First-principles data

α-cristobalite SiO2(101) with 4.9 single silanols per nm², band of the umbrella of CH3 bonded to C (one mode per cell) at the reacting site after the step O-SiMe3* + ZnEt2 → O-ZnEt* + SiMe3Et (earlier: SiMe3(NMe2) binds at O-H and loses NMe2 as HNMe2), 1.6 nm² cell by PBEsol (remark: not checked against measurements; the product may have lower forms; rough, from few k-points) => sum of the two in-plane components of the infrared intensity per cell 0.4 km/mol
H-terminated Si(110), band of the bend of SiH bonded to Ge and two Si (4 modes per cell) at the reacting site before the step H* + H* → H2(g) (at two bonded surface atoms (Si-H and Ge-H)), A_cell = 1.3 nm² by r²SCAN+rVV10 (remark: not checked against measurements) => absolute IR intensity A per cell (E-field perpendicular to the surface) 1.8 km/mol